Computed values

r²SCAN run on BaSrCo4P8 in P4/mmm, (001) biaxial strain, ε_∥ = +3%, ε_⊥ = 0 finished: reflectance at 589 nm = 45.86 %, refractive index at 589 nm = 2.856, extinction coefficient at 589 nm = 2.497, refractive index at 193 nm = 2.017, extinction coefficient at 193 nm = 1.709
evGW0@r²SCAN run on B8 BaO, biaxially strained by -0.8% in the (11-20) plane finished: onset of strong absorption (10 per μm) = 5.099 eV, reflectance at 589 nm = 11.49 %, refractive index at 589 nm = 2.025, extinction coefficient at 589 nm = 0.000, refractive index at 193 nm = 2.395, extinction coefficient at 193 nm = 0.904; vs lab value: unstrained BaO (cubic, Fm-3m): refractive index = 1.9841 (single crystal, at 589 nm, 298 K)
MACE-MPA-0+D3(BJ) (machine-learned potential) run on Cd2Sn2PSb3 in C2, biaxially strained by +1.2% in the (001) plane finished: volume = 32.0 Å³/atom
rVV10 run on Sb4TeSe3Cl4 in P3m1 finished: mean electron effective mass = 0.24 m_e
r²SCAN run on HfZrTi2Pd4Cu4Ga4 in I-42m, under 2.5 GPa pressure finished: volume = 14.7 Å³/atom
M08-SO run on ZrTiS4 in P2/m, -3% biaxial strain in the (100) plane finished: theoretical band gap = 2.98 eV
HSE06+BSE run on GaBr2I in C2/m, under 6 GPa pressure finished: binding energy of the lowest direct exciton = 0.589 eV, refractive index at 589 nm with excitons = 2.403
GGA-PBEsol run on CoPt4 in I4/mmm, biaxially strained by +1.6% in the (001) plane finished: volume = 14.4 Å³/atom
SOGGA run on Zr2VNi4Si4 in Imm2 (remark: doubtful: it includes the strain energy of another functional's geometry) finished: formation energy = -0.87 eV/atom
LDA run on HgGeH6 in Fm-3m finished: theoretical band gap = 0.00 eV
r²SCAN+rVV10 run on ordered Hf0.75Ti0.25O2 in Pmmm finished: theoretical smallest direct gap = 2.069 eV
HSE06+D3(BJ) run on C12H10Cl2HgN2O4 in P-1 finished: theoretical band gap = 3.52 eV
GGA-PBEsol run on AuScO2 in R-3m finished: formation energy = -2.28 eV/atom
optB86b-vdW run on Cs2AgAuS2 in Ama2 (remark: doubtful: it includes the strain energy of another functional's geometry) finished: energy relative to the P-6m2 order with 0% unlike pairs = 4.343 meV/atom
HSE run on LaLuNi4Ga2 in P-6m2 finished: bulk modulus = 96 GPa
HSE run on Ga4GeO4 in Cmc2_1, constrained to the Al4GeO4 lattice finished: theoretical band gap = 3.25 eV